First-principles data

When VMoIrPt in Pmmm, orthorhombic is calculated with r2SCAN, the ρλ product along the least favorable axis is 9.27 ×10⁻¹⁶ Ω m².
When NiCu3 in P4/mmm is calculated with r2SCAN, the ρλ product along the least favorable axis is 8.57 ×10⁻¹⁶ Ω m².
When FeNi3Cu4 in C2/m is calculated with r2SCAN, the ρλ product along the least favorable axis is 14.1 ×10⁻¹⁶ Ω m².
We ran r2SCAN on GdRuC2 in Cmcm, orthorhombic and found that its ρλ product along the least favorable axis is 55.4 ×10⁻¹⁶ Ω m² and its spin polarization P of the electric current is 7 %.
We ran r2SCAN on MgPd3Au12 in P4/mmm, tetragonal and found that its ρλ product along the least favorable axis is 12.2 ×10⁻¹⁶ Ω m².
We ran r2SCAN+rVV10 on HgBi2 in I4/mmm and found that its ρλ product along the least favorable axis is 12.2 ×10⁻¹⁶ Ω m².
We ran r2SCAN on Hf2TiPt in P4/mmm, tetragonal and found that its ρλ product along the least favorable axis is 18.9 ×10⁻¹⁶ Ω m².
We ran r2SCAN on Sr3Ni2In3 in Cmcm and found that its ρλ product along the least favorable axis is 94.8 ×10⁻¹⁶ Ω m².
We ran r2SCAN on Zr6MnP2 in P-62m, hexagonal and found that its ρλ product along the least favorable axis is 45.5 ×10⁻¹⁶ Ω m².
When Sr3Al4Si2 in C2/m, monoclinic is calculated with r2SCAN, the ρλ product along the least favorable axis is 44.7 ×10⁻¹⁶ Ω m².
We ran r2SCAN on Sr2Mg6Ga3 in P-62m, hexagonal and found that its ρλ product along the least favorable axis is 32.5 ×10⁻¹⁶ Ω m².
We ran r2SCAN on MnAu6Ga in C2/m and found that its ρλ product along the least favorable axis is 16.6 ×10⁻¹⁶ Ω m² and its spin polarization P of the electric current is 36 %.